Computed values

compound  space group  system  theory  computed energy gap [eV]
tetragonal Ti5MoCu4  P4/mmm  -  PBEsol+DMFT  0.00
trigonal SnSi4C  P3m1  -  r2SCAN+rVV10  0.00
orthorhombic AuSbS2  Pnma  at 3 gigapascals  r2SCAN  0.93
tetragonal ScPd6Te  P4/mmm  -  PBEsol  0.00